Calculated properties

## gas-phase dissociative ionization e⁻ + Ge(allyl)Me3 → GeMe3⁺ + allyl + 2 e⁻
CCSD(T)//ωB97X-D3(BJ) results
remark: not checked against measurements
thermochemical threshold at 0 K: 9.21 eV

## anatase-TiO<sub>2</sub> (101) surface without adsorbates, reaction ZnEt* → Zn* + Et* (further dissociation; following ZnEt2 → ZnEt* + Et*; the grafted Zn is bonded to two O of the surface), lateral cell area of 1.16 nm²
transition-state theory on HSE06-D3(BJ)//r2SCAN+rVV10 results
remark: not checked against measurements; a lower path may exist
log10[k(100 °C)/s⁻¹]: -4.7
log10[k(200 °C)/s⁻¹]: -1.1
log10[k(300 °C)/s⁻¹]: 1.2
log10[k(400 °C)/s⁻¹]: 2.8

## indium phosphide in F-43m, Mn_In at the (111) intrinsic stacking fault, in the q = -1 charge state
r2SCAN (VASP) results
μ(Mn) at the nearest site to the fault plane: 4.24 μB
magnetic moment of the manganese atom at a site remote from the fault plane: 4.23 μB

## c-silicon, Te<sub>Si</sub>–Pt<sub>Si</sub> pair, charge +1, spin 1/2, about Cs symmetry, nucleus: Pt with 3 Si at 2.32 to 2.33 Å and 1 Te at 2.59 Å, part of the defect and with the most spin
DD-PBE0 on HSE06 geometries results
remark: transition-metal guests' couplings missed their lab check; much of the isotropic part may be the PAW potential's error; the orbital term is left out, and may be large
isotropic hfcc for ¹⁹⁵Pt: -182 MHz

## 4H-silicon carbide in P6<sub>3</sub>mc, Ga<sub>Si</sub>–Ga<sub>Si</sub> pair, 4H polytype, charge -1, spin 1/2, on the hexagonal site of Si and the hexagonal site of Si, about Cs symmetry, nucleus: C with 2 Si at 1.82 to 1.83 Å and 2 Ga at 2.01 to 2.03 Å, with the most spin
HSE06 results
A<sub>iso</sub>(¹³C): 27.7 MHz
¹³C anisotropic hyperfine parameter b (A∥ = a + 2b): 34.6 MHz
integrated spin magnetization in the atom's Voronoi volume: 0.359 electrons
PAW-sphere s spin population of the atom: 0.010 electrons
p-orbital spin population in the atom's PAW sphere: 0.198 electrons

## β-phase Ga<sub>2</sub>O<sub>3</sub> (C2/m) at a doping level of 1.6×10²¹ cm⁻³ (Re substituting for 4.17% of the Ga atoms), neutral dopant in a periodic supercell, site coordinated by 6 O, undoped r2SCAN lattice parameters, C<sub>s</sub> site symmetry, without SOC
r²SCAN results
remark: not checked against measurements; dopant states pin the Fermi level, so the carrier count is an estimate
net magnetisation per impurity atom: 2.2 μB
site-projected magnetic moment of Re: 1.80 μB
contribution of Re's neighbours to the magnetic moment: 0.16 μB

## isolated Ni(ads) at step B (triangular microfacet) of Pd(111)
r2SCAN+rVV10 results
remark: this method missed its lab check on metal adatoms; the slab's magnetism may be an artefact
atomic adsorption energy at the ascending step edge, relative to the free atom (negative if bound): -4.490 eV

## hydroxylated α-Al<sub>2</sub>O<sub>3</sub>(0001) with 15.3 bridging OH/nm², reaction O-H* + Co(iPr-amd)2 → O-Co(iPr-amd)* + HiPr-amd (first ligand exchange; iPr-amd = N,N'-diisopropylacetamidinato), lateral cell area of 1.37 nm²
ωB97M-V//r2SCAN+rVV10 results
remark: not checked against measurements; a bond of the adsorbed molecule has already changed
adsorption energy prior to reaction, negative for binding: -1.47 eV

## osmium in P6<sub>3</sub>/mmc, substitutional V solute on the Os site at the (0001) deformation fault (I2)
PBEsol on r2SCAN geometries results
remark: not checked against measurements
segregation energy at the site closest to the fault plane (negative = bound): -0.028 eV

## interstitial H in amorphous In-Zn oxide (In:Zn = 1:2)
HISS results
remark: a learned potential made the glass; the activation energy is too high, to judge by measurements
spread (σ) between samples of the long-range migration energy barrier from the most stable site, charge +1: 0.17 eV

## reaction Al(CH<sub>3</sub>)Cl* → Al(CH<sub>3</sub>)* + Cl* on Al-terminated D023-ZrAl<sub>3</sub>(110)
harmonic transition-state theory on optB88-vdW//rev-vdW-DF2 results
remark: the same calculation in rev-vdW-DF2 missed its lab check on barriers
base-10 logarithm of the forward reaction rate constant in s⁻¹ at 200 °C: 11.5
base-10 logarithm of the forward reaction rate constant in s⁻¹ at 300 °C: 11.7
base-10 logarithm of the forward reaction rate constant in s⁻¹ at 400 °C: 11.9
log10 k<sub>b</sub> (s⁻¹ per site, unit coverages) at 300 °C: 11.4

## the reaction MoO2Cl2* → MoO2Cl* + Cl* on Mo(110) precovered with 10.7 O per nm², 1.12 nm² cell
rev-vdW-DF2 results
remark: the layer has a lower arrangement that the search missed; the saddle has no imaginary mode on a rigid slab; the layer rearranges into a higher form than its reference, and a lower one may exist; DFT didn't follow the whole path
breaking Mo-Cl bond distance at the TS: 2.92 Å
transition-state net Bader charge of the adsorbate: -1.44 e
ZPE(TS) − ZPE(reactant state): 0.00 eV

## clean iridium (111) surface, ordered monolayer of the phosphonic acid C6H6F9O3P (R-PO(OH)2 → RPO3H* + ½ H2, R = 1H,1H,2H,2H-perfluorohexyl), molecules packed at 3.14 per nm², 2 to a cell
optB88-vdW on rev-vdW-DF2 geometries results
remark: not checked against measurements; noisy by about 0.05 eV
φ (uncoated substrate): 5.77 eV

## tetragonal STO in I4/mcm, Tc<sub>Ti</sub>, defect charge +2, electron spin 1/2, point symmetry ~C1
HSE06 results
remark: some of the distortion may be the host's own
total spin-up minus spin-down population of the O atoms: 0.27 electrons
total spin-up minus spin-down population of the Sr atoms: 0.00 electrons
total spin-up minus spin-down population of the Tc atoms: 0.71 electrons
total spin-up minus spin-down population of the Ti atoms: 0.02 electrons

## oxygen interstitial close to the amorphous ZrO<sub>2</sub>/amorphous Al<sub>2</sub>O<sub>3</sub> interface, layer: amorphous Al<sub>2</sub>O<sub>3</sub>, distance from interface 2: 2.6 Å, bonded atoms: 2 Al + 1 O (charge +2), 3 Al (charge -2)
r²SCAN results
remark: one site in one model; one charge is only metastable; the glass itself may hold the carrier; the same calculation in HSE06 missed its lab check
E<sub>t</sub> − E<sub>v</sub> (+1/0), a-ZrO<sub>2</sub>: 0.19 eV

## transition state of the gas-phase oxidative addition Rh(Me-amd)(CO)2 + GeH4 → RhH(Me-amd)(GeH3)(CO)2, singlet path; Me-amd: N,N'-dimethylacetamidinate
ωB97X-D3(BJ) results
absolute frequency of the imaginary mode: 146 cm⁻¹
Hirshfeld charge of the first reactant fragment: 0.05 e

## anatase-phase TiO<sub>2</sub> (space group I41/amd) with 3.12% of the Ti atoms replaced by Sb (9.1×10²⁰ cm⁻³), regularly spaced neutral dopants, constrained to the pristine r2SCAN cell, no SO coupling
r²SCAN results
remark: not checked against measurements
energy shift of the top of the valence band on doping, with the cores of the host atoms lined up: -0.055 eV
Bloch character retained by the valence band edge: 99 %
Sb contribution to the valence band maximum: 0.1 %
CBM energy of the doped crystal relative to the pristine CBM, after alignment at the host cores: 0.055 eV
spectral weight retained by the conduction band edge: 95 %
percentage contribution of antimony to the conduction band minimum (CBM): 0.1 %

## interstitial H in amorphous In-Al-Zn-O with an In:Al:Zn atomic ratio of 3:1:2, site mean
HSE06 results
remark: a learned potential made the glass; not checked against measurements; some of its traps are shallow in r2SCAN, and may ionise in a larger cell
energy of a hydroxyl with two nearby trapped electrons relative to the hydride in charge state -1: -0.58 eV

## interstitial O near the interface of SiO2 on the polar faces of GaN, 5.1 Å into the GaN from interface 2, the N face, (000-1), of GaN against SiO2, bonded to 4 Ga at charge +2, bonded to 3 Ga at charge -2
TASK results
remark: one site in one model; includes a wider rearrangement of the stack; the defect moves or rebonds away from this site; the same calculation in HSE06 missed its lab check
effective correlation energy U_eff at charge state +1: -0.23 eV
effective correlation energy U_eff at charge state 0: 1.81 eV

## m-hafnia, vanadium dopant on a Hf site, charge -1, spin 1, about C1 symmetry, nucleus: O with 3 Hf at 2.12 to 2.22 Å and 1 V at 2.15 Å, 2.15 Å from the atom with the most spin
HSE06 results
principal component of A(¹⁷O) with the smallest absolute value: -0.59 MHz
intermediate-magnitude principal value of the ¹⁷O hyperfine tensor: 1.77 MHz
¹⁷O HFC principal value A<sub>ii</sub> (greatest in magnitude): 4.12 MHz
core contribution to the ¹⁷O Fermi contact term: -0.21 MHz

## gaseous Pd(OH)(hfac), name: (hexafluoroacetylacetonato)(hydroxo)palladium
ωB97X-D3(BJ) results
shortest central atom–ligand distance d(Pd–O): 1.875 Å
longest center-to-ligand Pd–O distance: 2.022 Å
minimum O-Pd-O angle: 93 °
widest O–Pd–O angle: 172 °

## O interstitial close to the Si(001)/HfO<sub>2</sub> interface, 0.7 Å into the Si from interface 1, the upper (001) face of Si against HfO2, bonded to 2 Hf + 1 Si at charge 0, bonded to 3 Hf at charge -2, Fermi level at the VBM of Si, against O2 molecules
HISS results
remark: one site in one model; includes a wider rearrangement of the stack; its rebonding leaves an atom further out short of a bond; not converged with the cell's size; its depth differs with its charge; not checked against measurements
defect formation energy E<sub>f</sub> for q = -1: -1.30 eV

## MFM capacitor at V = 0 (film: Pca21 ZrO<sub>2</sub> (001), both electrodes: W (110)), 8 cation planes thick, bcc W strained to fit the film, abrupt single-domain model, polarization counted from cubic fluorite, with 1/2 O added for each outermost cation at its top interface, polarized toward the top interface
LDA on r2SCAN+rVV10 geometries results
remark: not checked against measurements; includes any change in the interface's reconstruction
uncorrected reaction energy for adding oxygen to the stoichiometric interface from O<sub>2</sub> at 0 K: -4.52 eV per O added

## clean wurtzite ZnO(10-10) slab, ordered monolayer of the thiol C11H22S (R-SH → RS* + H*, R = undec-10-enyl, H* on a surface anion), molecules packed at 4.47 per nm², 3 to a cell
rev-vdW-DF2 results
remark: this kind of calculation missed its lab check; such tilts were far too large
average tail tilt angle from the surface normal: 35.3 °